Computed values

Formula  Symmetry  Functional  Formation enthalpy [eV/atom]
SrCa3O4  Pm-3m  r2SCANh  -3.1